First-principles data

crystal; case; functional; remark; reactant adsorption energy (negative if bound) [eV]; ΔE_rxn (separated reactants → separated products, best site found) [eV]
OH-terminated α-cristobalite SiO₂(101) with 4.9 OH nm⁻² as single silanols; "reaction O-InMe(dmp)* + NH3 → O-In(NH2)(dmp)* + CH4 (co-reactant's ligand exchange; following O-H* + InMe2(dmp) → O-InMe(dmp)* + CH4; the grafted In is bonded to one O of the surface; dmp = 3-dimethylaminopropyl), calculated in a cell of 1.63 square nanometers"; HSE06-D3(BJ)//r2SCAN+rVV10; not checked against measurements; -0.71; -0.58